Simulation summary

According to scalar-relativistic CCSD(T), an isolated pair of neutral Sr and Tc atoms (lowest electronic state found, head-on collision, by centre-of-mass energy) (remark: not checked against measurements) has a distance of closest approach at 10 eV of 1.638 Å, a distance of closest approach at 30 eV of 1.410 Å, a distance of closest approach at 100 eV of 1.144 Å, a distance of closest approach at 300 eV of 0.908 Å, a distance of closest approach at 1000 eV of 0.656 Å and a distance of closest approach at 3000 eV of 0.4675 Å.